Formula & Space group & Functional & Result \\
\hline
Rb3IrF7 & Cm & r2SCAN & Rb 4p PDOS per atom integrated over occupied states 6.0; centre of gravity of the occupied Rb 4p states with respect to the top of the valence band -9.40 eV; Ir 5d PDOS per atom integrated over occupied states 6.4; centre of gravity of the occupied Ir 5d states with respect to the top of the valence band -3.23 eV; F 2p PDOS per atom integrated over occupied states 5.6; centre of gravity of the occupied F 2p states with respect to the top of the valence band -4.03 eV \\
Ba2 Np1 S6 Tl3 & No. 12 & r2SCAN+rVV10 & Np 5f PDOS per atom integrated over occupied states 3.9; centre of gravity of the occupied Np 5f states with respect to the top of the valence band -1.09 eV; S 3p PDOS per atom integrated over occupied states 4.7; centre of gravity of the occupied S 3p states with respect to the top of the valence band -1.95 eV \\
MgC2O4·2H2O & Fddd & r2SCAN+rVV10 & H 1s PDOS per atom integrated over occupied states 0.4; centre of gravity of the occupied H 1s states with respect to the top of the valence band -6.67 eV; C 2p PDOS per atom integrated over occupied states 1.9; centre of gravity of the occupied C 2p states with respect to the top of the valence band -5.97 eV; O 2p PDOS per atom integrated over occupied states 4.9; centre of gravity of the occupied O 2p states with respect to the top of the valence band -3.10 eV \\
Ag4 La2 Zn3 & No. 69 & r2SCAN & Zn 3d PDOS per atom integrated over occupied states 10; centre of gravity of the occupied Zn 3d states with respect to the Fermi energy -7.32 eV \\
Ba3 Ni1 O5 & No. 140 & r2SCAN+U & Ba 5p PDOS per atom integrated over occupied states 5.9; centre of gravity of the occupied Ba 5p states with respect to the Fermi energy -11.05 eV; Ni 3d PDOS per atom integrated over occupied states 7.9; centre of gravity of the occupied Ni 3d states with respect to the Fermi energy -4.43 eV; O 2p PDOS per atom integrated over occupied states 5.2; centre of gravity of the occupied O 2p states with respect to the Fermi energy -1.85 eV \\
Ca2 Ir1 Ni1 Sb2 & No. 72 & r2SCAN & Ni 3d PDOS per atom integrated over occupied states 9.0; centre of gravity of the occupied Ni 3d states with respect to the Fermi energy -1.94 eV; Ir 5d PDOS per atom integrated over occupied states 8.4; centre of gravity of the occupied Ir 5d states with respect to the Fermi energy -2.79 eV; Sb 5s PDOS per atom integrated over occupied states 1.7; centre of gravity of the occupied Sb 5s states with respect to the Fermi energy -10.14 eV \\
Fe1 Ti1 Zn1 & No. 107 & r2SCAN & Ti 3d PDOS per atom integrated over occupied states 3.1; centre of gravity of the occupied Ti 3d states with respect to the Fermi energy -1.74 eV; Fe 3d PDOS per atom integrated over occupied states 6.9; centre of gravity of the occupied Fe 3d states with respect to the Fermi energy -2.29 eV; Zn 3d PDOS per atom integrated over occupied states 9.9; centre of gravity of the occupied Zn 3d states with respect to the Fermi energy -7.32 eV \\
Ba2 Bi1 Cu1 O6 & No. 139 & r2SCAN & Cu 3d PDOS per atom integrated over occupied states 9.0; centre of gravity of the occupied Cu 3d states with respect to the Fermi energy -2.87 eV; O 2p PDOS per atom integrated over occupied states 5.1; centre of gravity of the occupied O 2p states with respect to the Fermi energy -2.10 eV \\